Simulation summary

| formula | space group | theory | remark | formation energy from the elements [eV per atom] | lab value |
|---|---|---|---|---|---|
| rhombohedral K₃SbTe₃ | R3m | DFT (r2SCAN) | - | -0.9 | - |
| KRuO3 | P21/m | optPBE-vdW | - | -1.4 | - |
| tetragonal AlAu₂MgCa | I-4m2 | r2SCAN+SOC | doubtful: it includes the strain energy of another functional's geometry | -0.7 | - |
| hexagonal Ga₃NiRu₂Zr₃ | P-62m | DFT (LDA) | doubtful: it includes the strain energy of another functional's geometry | -0.6 | - |
| monoclinic Sn₂SrCs₂Se₄ | C2/m | optB88-vdW | - | -1.2 | - |
| hexagonal Ag₂Ni₃Y | P6/mmm | hybrid DFT (HSE06) | - | 0.0 | - |
| orthorhombic GaZnTiMg | Pmmm | r2SCAN+SOC | - | -0.3 | - |
| WMo2Cr | P4/mmm | hybrid DFT (HSE06) | doubtful: it includes the strain energy of another functional's geometry | 0.3 | - |
| Ag2HgSiS2Se2 | C2 | PBEsol+D3(BJ) | doubtful: it includes the strain energy of another functional's geometry | -0.3 | - |
| monoclinic HfBr₄ | P2/c | r2SCAN+D3(BJ) | - | -1.8 | HfBr4 (cubic, Pa-3): formation enthalpy -766.1 kJ/mol (298 K) |
| orthorhombic PtPdSi₂ | Pmc2₁ | PET-OMat-S (machine-learned potential) | - | -0.6 | - |
| L12 NiAu3 | Pm-3m | vdW-DF-C09 | - | 0.1 | - |
| hexagonal PtMg₃Si₃Ge₂ | P-62m | hybrid DFT (HSE06) | - | -0.2 | - |
| orthorhombic NiIrSi₂ | Pmc2₁ | rev-vdW-DF2 | - | -0.6 | - |
| tetragonal YFr₃F₆ | I4/m | r2SCAN+D3(BJ) | doubtful: it includes the strain energy of another functional's geometry | -3.5 | - |
| BiSb3 | R-3m | hybrid DFT (HSE06) | - | 0.0 | - |
| orthorhombic Al₃PtWTi | Amm2 | PET-OMat-S (machine-learned potential) | - | -0.5 | - |
| DyPtSi3 | I4mm | DFT-PBEsol | - | -0.8 | - |
| Cd4S2SeTe | I-4 | DFT-PBEsol | - | -0.5 | - |
| BaAu2Ga2 | I4/mmm | DFT-PBEsol | - | -0.6 | - |
| Rh4Ni2AlIn5 | I4/mmm | DFT (r2SCAN) | - | -0.4 | - |
| tetragonal Mo₂W₂GeSi₇ | P4mm | DFT (LDA) | - | -0.5 | - |
| triclinic Al₂Cd₂ZnTe₆ | P1 | DFT-PBEsol | - | -0.4 | - |
| triclinic Sn₃Ga₃AuCu₂Zr₃ | P-1 | DFT (LDA) | doubtful: it includes the strain energy of another functional's geometry | -0.4 | - |